First-principles data

gas-phase abstraction Rh(EtCp)(chd) + F → Rh(cyclo[C(CHCH3)CHCHCHCH])(chd) + HF, chd: 1,3-cyclohexadiene by ωB97X-D3(BJ) → charge on Rh in the first product from Hirshfeld population analysis 0.33 e, d(F–H) of the new bond in the second product 0.93 Å, Mayer bond order of the new F-H bond in the second product 0.97, F Hirshfeld charge (product 2) -0.22 e